DFT results

According to r²SCAN, a copper substitutional on aluminum (CuAl) in InAl3P4 in P-43m (chemically ordered alloy) (remark: this charge state isn't settled) has a d_min(Cu–P), q = +1 of 2.30 Å and an off-center distance of the Cu dopant, charge state +1 of 0.05 Å.